First-principles data

r²SCAN gives a free-standing 1.19 nm thick (111) film of Ag in Fm-3m (5 atomic layers, with 6.9 Cl atoms/nm² adsorbed in an ordered layer on the top face, 300 K, current along [10-1]) (remark: not checked against measurements; the adsorbed atoms are so close that they probably repel and overlap) a width-normalised ballistic conductance for a chemical potential shift of -0.2 eV of 10.3 G₀/nm, a width-normalised ballistic conductance for a chemical potential shift of -0.1 eV of 10.1 G₀/nm, a width-normalised ballistic conductance for a chemical potential shift of +0.1 eV of 9.77 G₀/nm and a width-normalised ballistic conductance for a chemical potential shift of +0.2 eV of 9.28 G₀/nm.